DFT results

PBEsol predicts that intermetallic FeGa2Al6 (space group No. 189) has a transverse speed of sound in a polycrystal of 3.338 km/s and an elastic Debye temperature of 444.9 K.